Relaxed structures from a DFT study of a vacancy of O next to interstitial H in Y2O3 (Ia-3)

They can include metastable forms, forms that only their symmetry keeps from distorting, and reference structures, such as a clean host or a free molecule. Many lattices were held, and may come from another functional. Learned potentials proposed many of the starting structures, and made any amorphous part.

A supercell with the defect (1 H, 47 O and 32 Y atoms, charge +1), relaxed in r2SCAN:
80
Lattice="0 10.6089 0 0 0 -10.6089 -10.6089 0 0" pbc="T T T"
Y -5.217 5.233 -10.57
Y -2.651 7.623 -10.607
Y -8.01 8.367 -10.564
O -6.796 1.376 -9.572
O -3.791 3.92 -9.557
O -9.075 6.682 -9.601
O -1.495 9.234 -9.569
O -1.043 1.497 -9.235
O -9.553 3.816 -9.237
O -4.266 6.788 -9.236
O -6.357 9.108 -9.234
O -3.931 1.036 -9.121
O -6.659 4.264 -9.121
O -1.369 6.352 -9.113
O -9.23 9.571 -9.123
Y -5.301 2.636 -8.288
Y -0.004 7.955 -8.3
Y -2.307 0 -7.957
Y -8.289 5.302 -7.953
Y -7.607 0.007 -7.948
Y -2.981 5.31 -7.937
Y -10.605 2.652 -7.618
Y -5.307 7.955 -7.609
O -9.232 1.039 -6.805
O -1.374 4.258 -6.802
O -6.677 6.349 -6.777
O -3.927 9.563 -6.804
O -6.348 1.49 -6.682
O -4.26 3.814 -6.681
O -9.557 6.801 -6.695
O -1.036 9.11 -6.691
O -1.495 1.376 -6.351
O -9.109 3.926 -6.349
O -3.808 6.682 -6.344
O -6.798 9.231 -6.344
Y -5.3 0.007 -5.314
Y -7.967 2.292 -5.313
Y -2.647 2.993 -5.306
Y -5.293 5.303 -5.306
Y -0.007 5.305 -5.315
Y -7.962 7.615 -5.301
Y -2.638 8.303 -5.319
Y 0 10.608 -5.308
O -3.811 1.383 -4.258
O -6.811 3.915 -4.275
O -1.501 6.682 -4.263
O -9.117 9.226 -4.255
O -9.563 1.489 -3.927
O -1.046 3.814 -3.927
O -6.371 6.777 -3.863
O -4.251 9.118 -3.939
O -6.675 1.036 -3.799
O -3.933 4.259 -3.808
O -9.241 6.341 -3.817
O -1.377 9.566 -3.815
Y -5.298 2.65 -2.996
Y -0.012 7.956 -2.997
Y -2.98 0.018 -2.662
Y -7.645 5.235 -2.737
Y -2.314 5.303 -2.658
Y -8.3 10.601 -2.658
Y -5.244 7.999 -2.364
Y -0.001 2.653 -2.315
O -1.377 1.051 -1.498
O -9.23 4.264 -1.504
O -3.979 6.355 -1.495
O -6.688 9.474 -1.494
O -4.274 1.503 -1.374
O -6.351 3.886 -1.388
O -1.064 6.799 -1.378
O -9.574 9.117 -1.37
O -3.797 9.243 -1.061
O -9.103 1.377 -1.047
O -1.502 3.93 -1.045
H -6.817 6.668 -1.033
Y -0.012 0.015 -0.006
Y -2.643 2.297 -0.003
Y -7.955 3.004 -0.002
Y -0.006 5.302 -0.005
Y -5.3 10.604 0

A supercell with the defect (1 H, 47 O and 32 Y atoms, charge +1), relaxed in HSE06:
80
Lattice="0 10.6089 0 0 0 -10.6089 -10.6089 0 0" pbc="T T T"
Y -5.214 5.229 -10.568
Y -2.65 7.619 -10.606
Y -8.014 8.377 -10.559
O -6.792 1.377 -9.57
O -3.794 3.92 -9.557
O -9.076 6.686 -9.598
O -1.492 9.233 -9.566
O -1.046 1.495 -9.235
O -9.552 3.819 -9.237
O -4.263 6.783 -9.235
O -6.359 9.114 -9.232
O -3.929 1.039 -9.123
O -6.66 4.262 -9.124
O -1.369 6.354 -9.115
O -9.231 9.571 -9.124
Y -5.301 2.636 -8.291
Y -0.006 7.956 -8.301
Y -2.305 0 -7.957
Y -8.292 5.303 -7.953
Y -7.604 0.008 -7.947
Y -2.983 5.309 -7.937
Y -10.606 2.653 -7.615
Y -5.307 7.955 -7.606
O -9.23 1.042 -6.802
O -1.375 4.256 -6.799
O -6.678 6.35 -6.774
O -3.927 9.561 -6.801
O -6.35 1.488 -6.683
O -4.258 3.815 -6.681
O -9.556 6.797 -6.695
O -1.04 9.112 -6.691
O -1.491 1.376 -6.353
O -9.113 3.925 -6.352
O -3.812 6.681 -6.347
O -6.794 9.23 -6.345
Y -5.301 0.006 -5.314
Y -7.968 2.29 -5.313
Y -2.647 2.995 -5.306
Y -5.291 5.302 -5.307
Y -0.007 5.305 -5.316
Y -7.962 7.612 -5.301
Y -2.638 8.305 -5.319
Y 0 10.607 -5.308
O -3.815 1.382 -4.258
O -6.808 3.913 -4.273
O -1.497 6.682 -4.261
O -9.122 9.225 -4.255
O -9.562 1.485 -3.927
O -1.048 3.817 -3.927
O -6.37 6.775 -3.86
O -4.25 9.119 -3.937
O -6.677 1.038 -3.802
O -3.932 4.256 -3.811
O -9.239 6.342 -3.822
O -1.379 9.564 -3.819
Y -5.297 2.648 -3
Y -0.011 7.956 -3.001
Y -2.982 0.017 -2.662
Y -7.643 5.232 -2.741
Y -2.31 5.302 -2.659
Y -8.304 10.601 -2.659
Y -5.242 8.002 -2.361
Y 0 2.653 -2.313
O -1.378 1.053 -1.497
O -9.228 4.261 -1.505
O -3.977 6.357 -1.491
O -6.687 9.475 -1.49
O -4.271 1.501 -1.375
O -6.353 3.891 -1.389
O -1.064 6.797 -1.378
O -9.573 9.121 -1.371
O -3.799 9.243 -1.063
O -9.107 1.378 -1.049
O -1.497 3.93 -1.047
H -6.819 6.671 -1.033
Y -0.013 0.016 -0.006
Y -2.642 2.296 -0.004
Y -7.955 3.007 -0.002
Y -0.003 5.303 -0.006
Y -5.299 10.605 0.001

A supercell with the defect (1 H, 47 O and 32 Y atoms, charge +1), relaxed in PBEsol:
80
Lattice="0 10.6089 0 0 0 -10.6089 -10.6089 0 0" pbc="T T T"
Y -5.214 5.228 -10.568
Y -2.651 7.617 -10.607
Y -8.015 8.377 -10.558
O -6.788 1.379 -9.569
O -3.798 3.917 -9.556
O -9.085 6.689 -9.596
O -1.489 9.232 -9.566
O -1.046 1.492 -9.233
O -9.55 3.824 -9.235
O -4.263 6.78 -9.233
O -6.361 9.119 -9.23
O -3.928 1.039 -9.127
O -6.661 4.261 -9.127
O -1.371 6.355 -9.119
O -9.23 9.573 -9.126
Y -5.302 2.636 -8.294
Y -0.006 7.956 -8.305
Y -2.301 0.001 -7.956
Y -8.295 5.304 -7.953
Y -7.6 0.008 -7.947
Y -2.986 5.31 -7.937
Y -10.605 2.653 -7.611
Y -5.307 7.956 -7.603
O -9.228 1.043 -6.797
O -1.376 4.256 -6.795
O -6.679 6.352 -6.773
O -3.924 9.561 -6.796
O -6.35 1.485 -6.684
O -4.256 3.82 -6.683
O -9.555 6.794 -6.696
O -1.04 9.118 -6.692
O -1.486 1.379 -6.353
O -9.116 3.924 -6.352
O -3.814 6.684 -6.347
O -6.79 9.23 -6.345
Y -5.3 0.007 -5.314
Y 0 -0.001 -5.307
Y -7.967 2.286 -5.312
Y -2.646 2.999 -5.305
Y -5.291 5.303 -5.308
Y -0.007 5.305 -5.315
Y -7.962 7.609 -5.301
Y -2.637 8.309 -5.318
O -3.818 1.384 -4.257
O -6.802 3.911 -4.275
O -1.492 6.684 -4.26
O -9.125 9.224 -4.253
O -9.56 1.481 -3.924
O -1.048 3.822 -3.925
O -6.372 6.771 -3.863
O -4.248 9.123 -3.935
O -6.678 1.038 -3.806
O -3.93 4.257 -3.814
O -9.238 6.343 -3.825
O -1.38 9.563 -3.821
Y -5.296 2.648 -3.003
Y -0.011 7.956 -3.003
Y -2.986 0.017 -2.661
Y -7.64 5.23 -2.743
Y -2.307 5.303 -2.658
Y -8.306 10.601 -2.658
Y -5.243 8 -2.359
Y 0 2.653 -2.309
O -1.379 1.054 -1.492
O -9.227 4.261 -1.5
O -3.976 6.358 -1.489
O -6.689 9.471 -1.486
O -4.269 1.496 -1.377
O -6.353 3.889 -1.39
O -1.067 6.794 -1.379
O -9.573 9.125 -1.371
O -3.804 9.242 -1.064
O -9.111 1.379 -1.05
O -1.493 3.928 -1.046
H -6.815 6.667 -1.041
Y -0.013 0.017 -0.006
Y -2.642 2.292 -0.004
Y -7.954 3.011 -0.002
Y -0.004 5.304 -0.006
Y -5.3 10.604 0

A supercell with the defect (1 H, 47 O and 32 Y atoms, charge +1), relaxed in RPBE:
80
Lattice="0 10.6089 0 0 0 -10.6089 -10.6089 0 0" pbc="T T T"
Y -5.224 5.239 -10.569
Y -2.652 7.623 -10.606
Y -8.004 8.357 -10.568
O -6.801 1.373 -9.578
O -3.789 3.927 -9.566
O -9.062 6.671 -9.612
O -1.498 9.236 -9.573
O -1.039 1.503 -9.239
O -9.559 3.807 -9.239
O -4.272 6.797 -9.238
O -6.351 9.099 -9.238
O -3.933 1.033 -9.115
O -6.66 4.269 -9.114
O -1.366 6.348 -9.105
O -9.227 9.569 -9.121
Y -5.302 2.637 -8.29
Y -0.002 7.955 -8.301
Y -2.307 0 -7.958
Y -8.289 5.301 -7.952
Y -7.607 0.005 -7.95
Y -2.982 5.311 -7.938
Y -10.606 2.652 -7.617
Y -5.307 7.956 -7.608
O -9.233 1.034 -6.813
O -1.373 4.263 -6.808
O -6.676 6.344 -6.784
O -3.929 9.568 -6.81
O -6.345 1.498 -6.68
O -4.265 3.807 -6.678
O -9.56 6.806 -6.692
O -1.031 9.103 -6.69
O -1.501 1.373 -6.346
O -9.105 3.927 -6.344
O -3.804 6.679 -6.34
O -6.804 9.234 -6.339
Y -5.301 0.008 -5.314
Y -7.968 2.293 -5.311
Y -2.648 2.993 -5.305
Y -5.294 5.303 -5.306
Y -0.007 5.305 -5.314
Y -7.963 7.616 -5.301
Y -2.637 8.303 -5.319
Y 0 10.607 -5.308
O -3.808 1.38 -4.262
O -6.819 3.92 -4.275
O -1.507 6.679 -4.266
O -9.113 9.229 -4.26
O -9.567 1.493 -3.929
O -1.042 3.809 -3.929
O -6.369 6.786 -3.865
O -4.256 9.11 -3.942
O -6.673 1.031 -3.791
O -3.937 4.263 -3.801
O -9.243 6.339 -3.808
O -1.376 9.57 -3.81
Y -5.3 2.65 -2.994
Y -0.013 7.956 -2.996
Y -2.981 0.017 -2.662
Y -7.641 5.243 -2.73
Y -2.316 5.303 -2.657
Y -8.299 10.599 -2.658
Y -5.246 7.996 -2.362
Y 0.001 2.654 -2.316
O -1.374 1.047 -1.505
O -9.232 4.27 -1.509
O -3.985 6.349 -1.501
O -6.687 9.473 -1.5
O -4.279 1.509 -1.371
O -6.349 3.882 -1.383
O -1.063 6.805 -1.375
O -9.577 9.106 -1.368
O -3.792 9.245 -1.057
O -9.096 1.373 -1.044
O -1.507 3.932 -1.041
H -6.817 6.666 -1.038
Y -0.009 0.014 -0.007
Y -2.643 2.298 -0.004
Y -7.955 3.004 -0.002
Y -0.006 5.301 -0.005
Y -5.3 10.603 0
